Simulation summary

compound & symmetry & functional & result \\
\hline
Be$_{2}$LiCsI$_{3}$Br$_{3}$ & P1, triclinic & r2SCAN, static, by perturbation theory & d$_{powder}$(ω = 0) 1.95 pm/V; static-limit second-order nonlinear coefficient d for identical polarisations at the optimum orientation 3.92 pm/V \\
AlSbTeS$_{2}$ & Cmc2$_{1}$, orthorhombic & r2SCAN, static, by perturbation theory & d$_{powder}$(ω = 0) 32.90 pm/V; maximum static SHG coefficient for parallel polarizations 39.69 pm/V \\